According to DFT (PBEsol), the (110) surface plane of tetragonal Ti4FeNi [P4/mmm] (8.4 Å thick film) has a vacuum work function of 4.1 eV. According to r²SCAN+SOC, the (11-20) surface plane of hexagonal ScZrSnC [P63mc] (8.3 Å thick film) has a DOS within ~0.2 eV of EF of 0.532 states/eV per atom. According to DFT (r2SCAN), Zn substituting for Li in LiMgH3 [R-3] (1 in 8) (remark: doubtful: the moment doesn't fit the electron count, so bands are partly filled on this k-mesh) has a net spin magnetisation per cell of 0.850 μ_B and a highest spin magnetic moment among all atomic sites of 0.228 μ_B. At the DFT (PBEsol) level, tetragonal YCu4P2 [P42/mnm] shows a DOS within ~0.4 eV of EF of 0.259 states/eV per atom. At the DFT (r2SCAN) level, substitutional Si on the In site in cubic Sr3InO [Pm-3m] (1 of 7 replaced) shows a length of lattice vector a of 5.175 Å, an average distance from the dopant site to its 12 nearest neighbors of 3.603 Å and a lattice volume change on a per-atom basis of -1.439 %. According to AM05, the neutral Ti vacancy (site 2 of 4) in tetragonal Ti9NbZn2 [P4/mmm] (24-atom host supercell) (remark: doubtful: the average over energy may be far from the value at the Fermi level itself, and can even change the other way) has a DOS within ~0.4 eV of EF of 1.443 states/eV per atom. At the DFT (PBEsol) level, tetragonal AuAg4 [I4/mmm] shows an average volume per atom of 17 Å3/atom. According to DFT (PBEsol), hexagonal Ta3FeS6 [P6322] has a DOS within ~0.4 eV of EF of 0.370 states/eV per atom, a spin polarisation in the vicinity of the Fermi level of 1.97 % and a highest spin magnetic moment among all atomic sites of 0.436 μ_B. According to SOGGA, Cd2Ir2Al3Sn [Cm] has an average volume per atom of 18 Å3/atom. According to DFT (PBEsol), the (010) surface of Ag5Cu4 [Fmmm] (8.1 Å film) has a theoretical bandgap of 0.0 eV. At the DFT (r2SCAN) level, the (100) surface plane of tetragonal MgCd4O5 [I-4] (7.8 Å thick film) shows an E_vac − E_CBM of 5.2 eV. According to hybrid DFT (HSE06), monoclinic Cd2MgZn5Te8 [Cm] has a reciprocal of the direction-averaged inverse hole effective mass of 0.256 m_e and an enthalpy of mixing ΔH_mix from the Pmm2 end members CdZn3Te4 and CdMg3Te4 of 3.514 meV/atom. According to optB88-vdW, monoclinic Rb2CuAgZn2S4 [C2/m] has an enthalpy of mixing ΔH_mix from the Cmme end members RbAgZnS2 and RbCuZnS2 of -1.401 meV/atom. According to PET-OMat-S (machine-learned potential), substitutional Hf on the Ca site in tetragonal CaCuPtGe2 [I-4m2] (1 of 5 replaced) has a substitution energy of 1.2 eV. At the r²SCAN+rVV10 level, the neutral Fe vacancy (next to 8 Ni and 4 Pt) in tetragonal Fe2CoPt2Ni3 [P4mm] (32-atom supercell, referenced to the pure elements) (remark: doubtful: it includes the strain energy of another functional's geometry) shows a formation energy E_f of 2.1 eV. According to DFT (r2SCAN), the (100) surface plane of tetragonal CaTaIr [P4/nmm] (11.1 Å thick film) has a DOS within ~0.2 eV of EF of 0.846 states/eV per atom.